Computed values

We ran r2SCAN on r2SCAN+rVV10 geometries on a surface Ru atom (bonded to 6 Al and 4 Ru, and to N of the adsorbate; 0.2 Å above the adsorbate-free surface's top heavy atom) beside reacted Co(CO)3(NO) (split into C2CoNO3 (on Al and Ru) and CO (on Ru)) on pristine RuAl(110) (adsorption density 1.00 nm⁻²) (remark: other products may be lower) and found that its Bader charge of Ru (ground state) is -1.15 e and its Bader charge of Ru (with the core hole, counting its charge) is -1.11 e.
We ran r2SCAN on r2SCAN+rVV10 geometries on a surface Ru atom (bonded to 9 Ru, and to B of the adsorbate; level with the adsorbate-free surface's top heavy atom) beside reacted BCl3 (split into BCl2 (on Ru) and Cl (on Ru)) on bare Ru(0001) slab (adsorption density 0.99 nm⁻²) (remark: other products may be lower) and found that its Bader charge of Ru (ground state) is -0.06 e and its Bader charge of Ru (with the core hole, counting its charge) is -0.38 e.